Simulation summary

[r²SCAN + a Boltzmann size-effect model] Li₂PtIn (F-43m), (111) top surface, current along [10-1], single crystal with fully diffuse surfaces (remark: not checked against measurements; its bulk resistivity comes from a calculation that missed its lab check): square-wire resistivity at 295 K (5 nm wide) = 27.4 μΩ cm, square-wire resistivity at 295 K (10 nm wide) = 17.9 μΩ cm, square-wire resistivity at 295 K (20 nm wide) = 13.2 μΩ cm
[r²SCAN + a Boltzmann size-effect model] LiIrAl₂ (Fm-3m), (110) top surface, current in that plane and perpendicular to [1-10], single crystal with fully diffuse surfaces (remark: not checked against measurements; its bulk resistivity comes from a calculation that missed its lab check): square-wire resistivity at 295 K (5 nm wide) = 29.3 μΩ cm, square-wire resistivity at 295 K (10 nm wide) = 19.5 μΩ cm, square-wire resistivity at 295 K (20 nm wide) = 14.5 μΩ cm
[r²SCAN + a Boltzmann size-effect model] Pt5AgSi (P4/mmm), (001) top surface, current in that plane and perpendicular to [100], single crystal with fully diffuse surfaces (remark: not checked against measurements; its bulk resistivity comes from a calculation that missed its lab check): square-wire resistivity at 295 K (5 nm wide) = 31.8 μΩ cm, square-wire resistivity at 295 K (10 nm wide) = 22.2 μΩ cm, square-wire resistivity at 295 K (20 nm wide) = 17.2 μΩ cm
[r²SCAN + a Boltzmann size-effect model] MoPt (Pmma), (101) top surface, current along [010], single crystal with fully diffuse surfaces (remark: not checked against measurements; its bulk resistivity comes from a calculation that missed its lab check): square-wire resistivity at 295 K (5 nm wide) = 20.6 μΩ cm, square-wire resistivity at 295 K (10 nm wide) = 17.4 μΩ cm, square-wire resistivity at 295 K (20 nm wide) = 15.5 μΩ cm
[RPBE + a Boltzmann size-effect model] Ti2AlC MAX phase (P63/mmc), averaged over orientations, single crystal with fully diffuse surfaces (remark: not checked against measurements; its bulk resistivity comes from a calculation that missed its lab check): square-wire resistivity at 295 K (5 nm wide) = 78.2 μΩ cm, square-wire resistivity at 295 K (10 nm wide) = 47.8 μΩ cm, square-wire resistivity at 295 K (20 nm wide) = 32.4 μΩ cm, square-wire resistivity at 295 K (50 nm wide) = 23.5 μΩ cm
[r²SCAN + a Boltzmann size-effect model] C14 Cu₂Cd, (10-11) top surface, current along [-12-10], single crystal with fully diffuse surfaces (remark: not checked against measurements; its bulk resistivity comes from a calculation that missed its lab check): square-wire resistivity at 295 K (5 nm wide) = 18.5 μΩ cm, square-wire resistivity at 295 K (10 nm wide) = 12.8 μΩ cm, square-wire resistivity at 295 K (20 nm wide) = 9.65 μΩ cm
[r²SCAN + a Boltzmann size-effect model] Nb₃Be₂ (P4/mbm), (100) top surface, current along [001], single crystal with fully diffuse surfaces (remark: not checked against measurements; its bulk resistivity comes from a calculation that missed its lab check): square-wire resistivity at 295 K (5 nm wide) = 39.2 μΩ cm, square-wire resistivity at 295 K (10 nm wide) = 34.0 μΩ cm, square-wire resistivity at 295 K (20 nm wide) = 31.6 μΩ cm
[r²SCAN + a Boltzmann size-effect model] Cu₂Al₃ (P-3m1), (11-20) top surface, current in that plane and perpendicular to [0001], single crystal with fully diffuse surfaces (remark: not checked against measurements; its bulk resistivity comes from a calculation that missed its lab check): square-wire resistivity at 295 K (5 nm wide) = 34.6 μΩ cm, square-wire resistivity at 295 K (10 nm wide) = 20.3 μΩ cm, square-wire resistivity at 295 K (20 nm wide) = 13.0 μΩ cm